Calculated properties

| Crystal | Space group | Case | Method | Remark | Binding energy (positive if they attract) (Sc_Hf(+1) + Zr_Hf(0) → Sc_Hf–Zr_Hf(+1)) [eV] |
|---|---|---|---|---|---|
| polar orthorhombic hafnium dioxide | No. 29 | scandium–zirconium complex (ScHf–ZrHf) | PBE0 | the host may rearrange around Sc_Hf(+1) | -0.04 |